DFT results

Within HSE06 hybrid DFT, monoclinic Sm2MnTiO6 (P21/c) is found to have an average altermagnetic spin splitting (HSE06) of 0.0532 eV. Within diffusion Monte Carlo on cohesion (with LDA's fixed nodes), monoclinic BaS2 (barium disulfide) (C2/c) is found to have a diffusion Monte Carlo cohesive energy of 4.30 eV/atom.